DFT results

With r²SCAN, we obtain for K₄O₁₂Pu₃Tl [Fmmm, no. 69] a conduction-band effective mass along b of 3.1 m_e, an electron effective mass along a of 4.1 m_e and a c-axis electron effective mass of 16 m_e.
Calculations on La₃ScSe₆ [Pnnm, no. 58] with r²SCAN+rVV10 yield a c-axis electron effective mass of 0.36 m_e, a conduction-band effective mass along b of 0.59 m_e and an electron effective mass along a of 0.69 m_e.
Calculations on Cl₄F₂ReTl₂ [C2/m, no. 12] with r²SCAN+rVV10 yield an effective electron mass at 4° to the a direction of 4.2 m_e, a conduction-band effective mass along b of 4.7 m_e and an electron effective mass at 4° from the normal to the ab plane of 17 m_e.
With r²SCAN, we obtain for Na₃Np₃PaS₈ [R-3m, no. 166] a m_e* in the ab plane of 2.3 m_e and a c-axis electron effective mass of 1.3 m_e.
Calculations on LaCrO3 [R-3c] with r²SCAN+U yield a m_e* in the ab plane of 0.96 m_e and a c-axis electron effective mass of 1.1 m_e.
Calculations on CaMn₂O₁₄P₄ [P1, no. 1] with r²SCAN+U yield an effective electron mass at 5° to the a direction of 3.9 m_e and an effective electron mass at 9° to the c direction of 45 m_e.
Calculations on Ge₂HfLi₂Rh₂Zr [P-4m2, no. 115] with r²SCAN yield a m_e* in the ab plane of 1.5 m_e and a c-axis electron effective mass of 2.3 m_e.
With r²SCAN+rVV10, we obtain for InSbS3 [C2/m] a conduction-band effective mass along b of 0.28 m_e, an effective electron mass at 22° to the c direction of 0.64 m_e and an electron effective mass along a direction 6° from [101] of 1.6 m_e.
Calculations on Br₂HK₃ [P-3m1, no. 164] with r²SCAN+rVV10 yield a m_e* in the ab plane of 0.48 m_e and a c-axis electron effective mass of 0.38 m_e.
With r²SCAN+rVV10, we obtain for C₁₁H₁₃ClN₂O₅S [P-1, no. 2] an effective electron mass at 3° to the a direction of 6.0 m_e and a m_e* at 10° from the (010) plane normal of 34 m_e.
Calculations on KPuBr5 [C2/c] with r²SCAN+rVV10 yield an electron effective mass along a direction 4° from [101] of 7.4 m_e and a conduction-band effective mass along b of 22 m_e.
Calculations on FeMnO₆Si₂ [C2/c, no. 15] with r²SCAN+U yield a conduction-band effective mass along b of 0.55 m_e, a [10−1]-direction electron mass of 0.56 m_e and an electron effective mass at 24° from the normal to the ab plane of 0.68 m_e.
Calculations on Bi₂CaHfO₆ [R3, no. 146] with r²SCAN yield a m_e* in the ab plane of 0.97 m_e and a c-axis electron effective mass of 0.71 m_e.
With r²SCAN, we obtain for barium zinc oxysulfide [Pca2₁, no. 29] a conduction-band effective mass along b of 0.23 m_e, a c-axis electron effective mass of 0.35 m_e and an electron effective mass along a of 0.40 m_e.
With r²SCAN+rVV10, we obtain for C₁₁H₁₀N₂O₆ [P-1, no. 2] an electron effective mass along a direction 7° from [1−10] of 30 m_e.
Calculations on FeV3O8 [Cm] with r²SCAN+U yield a conduction-band effective mass along b of 24 m_e and an electron effective mass along a direction 13° from [101] of 30 m_e.
Calculations on C₈H₁₂MgN₂O₈ [P2₁/c, no. 14] with r²SCAN+rVV10 yield a conduction-band effective mass along b of 3.1 m_e, an effective electron mass at 4° to the c direction of 4.0 m_e and an electron eff. mass (4° off the (100) normal) of 23 m_e.
With r²SCAN, we obtain for Ba₂F₁₀HP [P-1, no. 2] an electron effective mass along a direction 26° from [1−10] of 0.61 m_e, an effective electron mass at 19° to the c direction of 0.67 m_e and an electron effective mass along a direction 12° from [110] of 0.70 m_e.
Calculations on LaInOSe2 [Aem2] with r²SCAN yield a c-axis electron effective mass of 0.76 m_e, a conduction-band effective mass along b of 0.77 m_e and an electron effective mass along a of 8.8 m_e.
With r²SCAN+U, we obtain for SrMnO3 [C2/c] an electron effective mass at 10° from the normal to the ab plane of 1.4 m_e, an effective electron mass at 10° to the a direction of 5.8 m_e and a conduction-band effective mass along b of 12 m_e.
With r²SCAN+rVV10, we obtain for Br₄Cs₂O₂Pu [C2/m, no. 12] a conduction-band effective mass along b of 4.2 m_e and a c-axis electron effective mass of 19 m_e.
With r²SCAN, we obtain for Ac₂NaO₆Os [P2₁/c, no. 14] an electron effective mass along a direction 26° from [101] of 2.3 m_e, a conduction-band effective mass along b of 4.9 m_e and an electron effective mass along a direction 10° from [10−1] of 7.3 m_e.
Calculations on Cs₄S₄V [P4₂/nmc, no. 137] with r²SCAN+rVV10 yield a m_e* in the ab plane of 4.0 m_e and a c-axis electron effective mass of 8.9 m_e.
With r²SCAN, we obtain for KO₄Rb₂Ru [C2, no. 5] an effective electron mass at 12° to the a direction of 7.8 m_e, an electron effective mass at 12° from the normal to the ab plane of 9.2 m_e and a conduction-band effective mass along b of 11 m_e.
With r²SCAN+rVV10, we obtain for C₃₀H₄₀N₂O₂S₄ [P-1, no. 2] a conduction-band effective mass along b of 0.75 m_e and an electron eff. mass (15° off the (100) normal) of 12 m_e.
With r²SCAN+U+rVV10, we obtain for Fe₃O₁₆P₂ [P-1, no. 2] an electron effective mass along a of 4.8 m_e.
With r²SCAN, we obtain for La3AuO6 [P2/m] a conduction-band effective mass along b of 0.73 m_e, an electron effective mass along a direction 21° from [10−1] of 1.7 m_e and an electron effective mass along a direction 10° from [101] of 4.5 m_e.
Calculations on Na₈O₆Pb [R-3, no. 148] with r²SCAN yield a m_e* in the ab plane of 0.40 m_e and a c-axis electron effective mass of 0.38 m_e.
With r²SCAN+rVV10, we obtain for molybdenum(VI) nitride trichloride [P-1, no. 2] an electron effective mass along a direction 25° from [111] of 5.8 m_e, an electron effective mass along a direction 4° from [1−1−1] of 13 m_e and an electron effective mass along a direction 17° from [01−1] of 16 m_e.
Calculations on FI₄Pa [I4/m, no. 87] with r²SCAN+rVV10 yield a c-axis electron effective mass of 24 m_e.
Calculations on CsGdSeS [P63mc] with r²SCAN+rVV10 yield a m_e* in the ab plane of 0.55 m_e and a c-axis electron effective mass of 0.61 m_e.
Calculations on Na3AsS4 [P-421c] with r²SCAN yield a m_e* in the ab plane of 0.67 m_e and a c-axis electron effective mass of 0.64 m_e.